Calculations on ordered GaTe0.5S0.5 (space group P-3m1, trigonal) (ordered, space group P-3m1, 17% unlike pairs) with vdW-DF3-opt1 (remark: doubtful: it includes the strain energy of another functional's geometry) yield a relative energy taking the P-3m1 atomic ordering with 0% unlike-species pairs as zero of -0.137 meV per atom.